With r²SCAN+rVV10, we obtain for BiSSb (space group P-3m1) an E_form of -0.2 eV/atom. With r²SCAN+rVV10, we obtain for Cu3Ge2Sb5 (space group P3) an E_form of 0.1 eV/atom. With r²SCAN, we obtain for NiIn4C2 (nickel indium carbide) (space group Pm) an E_form of 0.0 eV/atom. Calculations on PtAu2O5 (platinum gold oxide) (space group P21/m) with r²SCAN yield an E_form of -0.3 eV/atom. With r²SCAN, we obtain for intermetallic BaWCu2 (space group P-3m1) an E_form of 0.0 eV/atom. Calculations on PbZrS3 (lead zirconium sulfide) (space group Pnma) with r²SCAN yield an E_form of -1.4 eV/atom. Calculations on Fr2CsScF6 (francium cesium scandium fluoride) (space group Fm-3m) with r²SCAN yield an E_form of -3.5 eV/atom. Calculations on intermetallic NiPd3 (space group P63/mmc) with GGA-PBEsol yield an E_form of 0.1 eV/atom.